Computed values

r²SCAN + T-matrix and Boltzmann transport predicts that a Zn$_{\mathrm{i}}$ center in beta-Si$_3$N$_4$ (charge +2, no free-carrier scattering, 1e20 defects/cm³, averaged over directions) (remark: this method missed its lab check on dopants that give free carriers; the defect's scattering is probably a little low; this method makes the pure crystal's conductivity far too high; rough, as an atom is too loosely held to be harmonic) has a phonon thermal conductivity at room temperature including only the defect's force-constant perturbation and not its mass of 150 W/m·K.